First-principles data

Formula	System	Functional	Remark	Result
SiClI2* → SiI2* + Cl* on the Si-terminated C54-TiSi2(111) surface	-	rev-vdW-DF2	not checked against measurements	ΔE of reaction with adsorbates at infinite separation 0.05 eV
hydrogen-passivated (2×1) reconstruction of the silicon (001) surface, outside the reaction site	reaction Ge2H6(g) → GeH3* + GeH3* (dissociative adsorption; GeH3 goes to the Si atom and GeH3 to the C atom) at the two atoms of one dimer (bare Si and bare C), lateral cell area of 2.36 nm²	r2SCAN+rVV10	not checked against measurements; other bonds change too; the product isn't quite the equation's	reaction energy relative to the separated reactants -0.95 eV
loss of one O atom from adsorbed CCO to the Mo(321) surface, leaving C2* and O*	-	rev-vdW-DF2	not checked against measurements	ΔE of reaction with adsorbates at infinite separation -1.62 eV
OH-terminated amorphous SiO2 (4.1 OH nm⁻²)	reaction WF6 → WF5* + F* at a full inhibitor layer of bis(dimethylamino)dimethylsilane (bound by SiMe2(NMe2)2 + H* → SiC4H12N* + C2H7N; 2.1 per nm²), less one molecule per cell,, slab cell with a surface area of 1.45 nm²	r2SCAN+rVV10	not checked against measurements; a product has no bond to the surface, and might desorb; one patch of a glass that a learned potential made; the reference layer relaxed to a lower form; the slab has a lower form	reaction energy from the separated reactants to the adsorbed products -0.84 eV
the reaction Me-amd* → CH3NC(CH3)NCH2* + H* on Al/Rh-terminated RhAl(110)	Me-amd: N,N'-dimethylacetamidinate	optB88-vdW//rev-vdW-DF2	not checked against measurements	ΔE of reaction with adsorbates at infinite separation -0.02 eV
OH-terminated amorphous Al2O3 (7.2 OH nm⁻²)	reaction O-H* + MoO2Cl2 → O-MoO2Cl* + HCl at a full inhibitor layer of butyltrihydroxysilane (bound by Si(nBu)(OH)3 + OH* → SiC4H11O3* + H2O; 3.6 per nm²), less one molecule per cell,, slab cell with a surface area of 1.11 nm²	ωB97M-V//r2SCAN+rVV10	not checked against measurements; one patch of a glass that a learned potential made; the separated products may be too high; the slab has a lower form	overall reaction energy, separated reactants to separated products -0.48 eV
organosilicate glass (SiCOH) with CH3/Si = 2/3 (Si27C18O45H54 model)	reaction Si-O + HCl → Si-Cl + H-O of one molecule with one Si-O bond, single typical site: bond length 1.62 Å, Si under attack with 4 O neighbors, departing O with 2 Si neighbors and a bond angle of 139°	r2SCAN+rVV10	this method missed its lab check on reaction energies; the glass is a bond-switching model	energy change on reaction, starting from the free gas and the gas-free glass (negative when favoured) 0.29 eV
Cu2O(100) with a bridging OH density of 5.6 nm⁻², as a model of the native oxide on Cu	reaction O-H* + MoCl5 → O-MoCl4* + HCl at a full inhibitor layer of (dimethylamino)trimethylsilane (bound by SiMe3(NMe2) + H* → SiC3H9* + C2H7N; 2.8 per nm²), slab cell with a surface area of 1.43 nm²	optB88-vdW//r2SCAN+rVV10	not checked against measurements	overall reaction energy, separated reactants to separated products 0.57 eV
loss of one H atom from adsorbed Si3H8 to the surface, forming SiH3SiHSiH3* and H*, on Si-terminated NiSi2(111)	-	r2SCAN+rVV10//rev-vdW-DF2	not checked against measurements	ΔE of reaction with adsorbates at infinite separation -0.99 eV
the reaction N2H4* + O* → NH2NH* + OH* on Ru(0001)	-	optB88-vdW//rev-vdW-DF2	not checked against measurements	ΔE of reaction with adsorbates at infinite separation 0.01 eV
loss of one H atom from adsorbed CH2CHCH to the Ni(111) surface, leaving CHCHCH* and H*	-	rev-vdW-DF2	not checked against measurements	ΔE of reaction with adsorbates at infinite separation -0.13 eV
amorphous SiO2 with one OH group to six Si (modelled as Si36O75H6)	reaction Si-O + H2O → Si-OH + H-O of one molecule with one Si-O bond, at one 1.61 Å bond picked as typical, with the attacked Si bonded to 4 O, and the leaving O to 2 Si at an angle of 171° to the bond	r2SCAN+rVV10	this method missed its lab check on reaction energies; the glass is a bond-switching model	energy change on reaction, starting from the free gas and the gas-free glass (negative when favoured) -0.13 eV